| Crystal | Symmetry | Theory | Result |
|---|---|---|---|
| YLaI5 | P21/m, #11 | r²SCAN+rVV10 | mean atomic volume 38 Å³ per atom |
| ZnHgS2 | Pnma, #62 | r²SCAN+rVV10 | distance to the convex hull 81 meV/atom; E_coh 2.67 eV per atom; density ρ 6.27 g cm⁻³; ΔEf with SOC -0.530 eV per atom |
| AlCrPa | C2/m, #12 | r2SCAN | mean atomic volume 19 Å³ per atom |
| Rh5Ni | Pmmm, #47 | r2SCAN | net magnetization 0.0 μ_B/atom |